Computed values

* GaMe3 adsorbed on bare rutile SnO2(110), coverage 0.78 per nm², intact: r²SCAN+rVV10 (remark: at best metastable, as a reacted form is lower in r2SCAN+rVV10) Bader net charge on the adsorbed molecule or its fragments 0.20 e, adsorption-induced vacuum level shift -1.11 eV
* a-InGaZnO4 at a low density of 4.75 g/cm³, In atom (bonded to 5 O at 2.06 to 2.24 Å), melt-quench model no. 4, without defects: r²SCAN (remark: such values missed their lab check, which had only other elements; a learned potential made the glass) nuclear quadrupole interaction constant C_Q(¹¹⁵In) -140 MHz, η (EFG) 0.82